First-principles data

## Ag3AuHg2O8 in P-1, no. 2
HSE06 results
remark: doubtful: it includes the strain energy of another functional's geometry
formation energy referenced to the I41/a phases of Ag2HgO4 and Au2HgO4: -2.561 meV per atom

## AgAuHgO4 in P-1
HSE12 results
remark: doubtful: it includes the strain energy of another functional's geometry
formation energy referenced to the I41/a phases of Ag2HgO4 and Au2HgO4: -3.175 meV per atom